Simulation summary

At the PBEsol level, SrAu2GeO4 [I222] shows a mean atomic volume of 16 Å³/atom.
According to PBEsol, hexagonal RuGa2Al6 [P-62m] has a lowest zone-center optical phonon frequency (negative if imaginary) of 92.43 1/cm.
At the EAM (force field) level, cubic CoAl [P2_13] shows a mean atomic volume of 14 Å³/atom.
At the PBEsol level, tetragonal KV2S2O [P4/mmm] shows a D(E) averaged from about 0.4 eV below to about 0.4 eV above E_F of 0.341 states/eV per atom, a G_VRH of 36.89 GPa, a Young's modulus E in the Hill approximation of 93.15 GPa, a maximum zone-centre phonon frequency ω_max of the modelled cell of 624.6 1/cm, a largest local spin magnetic moment μ_spin of 1.312 μ_B and a Poisson's ratio from the Hill-averaged bulk and shear moduli of 0.263.
At the HSE06+D3 level, orthorhombic C4H12Si [Pnma] (at 2 GPa) shows a longest center-to-vertex distance in the C coordination polyhedron of 1.090 Å and a volumetric strain of -14.95 %.
According to PBEsol, orthorhombic AgGaSe2 [Aem2] has an energy relative to the ordered I-42d structure of 40.46 meV/atom.
At the HSE06 level, trigonal HfNbS4 [P-3m1] (+2.4% uniaxial strain along [1-100]) shows a calculated band gap of 0.0 eV.
At the HSE06+D3(BJ) level, trigonal NbPt3S3Se5 [P3m1] shows a formation energy from the elements of -0.6 eV atom⁻¹.
At the LAK level, KBaAs [F-43m] (on the lattice of KBaSb) shows a calculated band gap of 1.1 eV.
According to PBEsol, tetragonal GdYIn2Al4 [P4/mmm] has a single-crystal elastic constant C13 of 34.54 GPa, a single-crystal elastic constant C33 of 142.9 GPa, a single-crystal elastic constant C44 of 57.50 GPa, a largest local spin magnetic moment μ_spin of 6.973 μ_B, a Poisson's ratio from the Hill-averaged bulk and shear moduli of 0.193 and a longitudinal sound speed in the polycrystalline material of 4.990 km/s.
At the PBEsol level, Mg2LuWO6 [C2/m] shows a mass density of 7.204 g/cc, a ⟨d_NN⟩ of 1.997 Å, an a-axis lattice constant of 9.330 Å, a lattice parameter b of 5.700 Å, a unit-cell parameter c of 5.226 Å and a conventional unit-cell parameter β of 123.4 deg.
According to PBEsol, tetragonal FePt2Ni [P4/mmm] (+1.5% biaxial strain in the (001) plane) has a net spin moment of 1.2 μB per atom.
At the PET-OMat-S (machine-learned potential) level, minium (Pb3O4) (-1.2% uniaxial strain along [110]) shows an elastic strain energy of 0.512 meV/atom and a σ_uniaxial (tensile > 0) of -0.699 GPa.
At the PBEsol level, trigonal SrCa2Te3 [P-3m1] shows a transverse elastic wave velocity in the polycrystal of 2.270 km/s and a θ_D^el of 234.1 K.
According to HSE06, monoclinic Pb7S5Se2 [C2/m] (+1.5% biaxial strain in the (001) plane) has an a-axis lattice constant of 18.85 Å, a lattice parameter b of 4.326 Å, a unit-cell parameter c of 10.32 Å, a mass density of 7.536 g/cc, a ⟨d_NN⟩ of 3.014 Å and a shortest S–X distance (X in the first shell) of 2.998 Å.
At the HSE06 level, rhombohedral MnAl2TiO6 [R3] (remark: not the ground state) shows a net spin moment of 0.5 μB per atom.
According to HSE06, BaZrF6 [Fm-3m] (-2.25% biaxial strain in the (110) plane) has a mass density of 2.977 g/cc, a ⟨d_NN⟩ of 2.069 Å, a shortest Ba–X distance (X in the first shell) of 2.505 Å, a longest center-to-vertex distance in the Ba coordination polyhedron of 2.596 Å and an out-of-plane strain normal to (110) of 2.236 %.
According to HSE06+D3, WMo2Se6 [P-6m2] has a calculated minimum direct band gap of 1.818 eV and a hole effective mass (harmonic mean over directions) of 1.067 m₀.
At the SevenNet-0 (machine-learned potential) level, rhombohedral BaZrN2 [R-3m] shows a mean atomic volume of 16 Å³/atom.
At the rev-vdW-DF2 level, orthorhombic OsCl4 [Cmmm] (+2% biaxial strain in the (001) plane, other dimensions held) shows a largest local spin magnetic moment μ_spin of 1.282 μ_B, an elastic strain energy of 0.929 meV/atom and an average of the two in-plane principal stresses (tension taken as positive) of 0.619 GPa.
At the BLYP level, hexagonal HfCuIn [P-62m] (+1.5% biaxial strain in the (0001) plane) shows a D(E) averaged from about 0.2 eV below to about 0.2 eV above E_F of 0.498 states/eV per atom, an elastic strain energy of 3.380 meV/atom and an average of the two in-plane principal stresses (tension taken as positive) of 1.730 GPa.
According to PBEsol, monoclinic Ca2Co2N3 [C2/m] has a shortest Co–X distance (X in the first shell) of 1.852 Å and a longest center-to-vertex distance in the Co coordination polyhedron of 1.911 Å.
At the PBEsol level, monoclinic BaCdIn [C2/m] shows a formation energy from the elements of -0.4 eV atom⁻¹.
According to vdW-DF-cx, monoclinic MgGa [C2/m] has a formation energy from the elements of -0.1 eV atom⁻¹. Experiment gives MgGa (I41/a) a formation enthalpy of -21.07 kJ/mol (derived from measured fusion and liquid mixing enthalpies, fusion and mixing calorimetry).